Task: estimate the r²SCAN+rVV10 result for the reaction Si-CH3 + H2 → Si-H + CH4 of one molecule with one Si-CH3 bond in porous methylated silica glass (SiCOH) containing two CH3 groups per three Si (modeled by Si27C18O45H54) (single typical site: bond length 1.84 Å, Si under attack with 3 O and 1 C neighbors, departing C with 3 H and 1 Si neighbors and angles to the bond of 111°, 111° and 111°) (remark: not checked against measurements; the glass is a bond-switching model).
Answer: energy of the molecule beside the bond before it reacts (relative to the free gas and the empty glass) -0.08 eV